hybrid DFT (HSE06) run on AuBaMg (P-62m) finished: computed band-gap energy = 0.00 eV
hybrid DFT (HSE06) run on Ag6CaSr2, (10-10)-oriented film, approximately 7 Å in thickness, {11-20}-oriented in the parent hexagonal frame, gold in place of the outermost silver finished: computed band-gap energy = 0.00 eV
M05 run on AlGa2InP3Sb (Pm) finished: computed band-gap energy = 1.08 eV
hybrid DFT (HSE06) run on NiPdY4 (C2/c), (001) slab, t_film = 5.1 Å finished: computed band-gap energy = 0.00 eV
hybrid DFT (HSE06) run on Pb5SnSeS5 (Pm) finished: computed band-gap energy = 0.50 eV
hybrid DFT (HSE06) run on Ge4MoW, (110)-oriented film, thickness ~9 Å, V replacing the outermost Mo atoms finished: computed band-gap energy = 0.00 eV
DFT (PBEsol) run on Hf3Te (I-4), (100) slab, t_film = 11.1 Å finished: computed band-gap energy = 0.00 eV
DFT (r2SCAN) run on Al6Sc2Zr (P6/mmm), (10-10) slab, t_film = 13.3 Å finished: computed band-gap energy = 0.00 eV
MGGAC run on F2HfO6P2 (P-3m1), freestanding sheet, 1-layer finished: computed band-gap energy = 5.92 eV
HISS+SOC run on β-CuI (P-3m1), freestanding sheet, N = 3 layers finished: computed band-gap energy = 3.26 eV; vs lab value: bulk CuI (F-43m): band gap = 3.0 eV
DFT (PBEsol) run on F6MoZn (R-3), (11-20) slab, t_film = 13.0 Å finished: computed band-gap energy = 0.00 eV
hybrid DFT (HSE06) run on Na3AgAu2C6 (C2/m) finished: computed band-gap energy = 2.07 eV
HSEsol run on CuHfPd (I4mm) finished: computed band-gap energy = 0.00 eV
hybrid DFT (HSE06) run on Bi2GeSe5Sn (Cm) finished: computed band-gap energy = 0.54 eV
DFT (r2SCAN) run on RhSb2Sr6, (10-10)-oriented film, ca. 8 Å thick, in the ordered crystal's own setting finished: computed band-gap energy = 0.00 eV
HISS run on InGa7 (I4/mmm) finished: computed band-gap energy = 0.00 eV
HSE12s+SOC run on Br6Ca2Hg (C2/m), freestanding sheet, N = 3 layers finished: computed band-gap energy = 3.22 eV
PBEsol+DMFT run on NbPt4Ta (Cmmm) finished: computed band-gap energy = 0.00 eV
DFT (r2SCAN) run on O4TiW (P21212), (100) slab, t_film = 9.3 Å finished: computed band-gap energy = 0.35 eV
HSE06+D3(BJ) run on SSe3SnZr (Pmn21), freestanding sheet, 1-layer finished: computed band-gap energy = 0.53 eV
hybrid DFT (HSE06) run on CN3Nb3W (P3m1), (11-20) slab, t_film = 5.9 Å finished: computed band-gap energy = 0.00 eV
BEEF-vdW run on Ni3PdRh8Ti4 (I4/mmm) finished: computed band-gap energy = 0.00 eV
DFT (r2SCAN) run on TiNb2TaCo4Si4 (Pmm2) finished: computed band-gap energy = 0.00 eV
DFT (r2SCAN) run on SSe3Zr4 (C2) finished: computed band-gap energy = 0.00 eV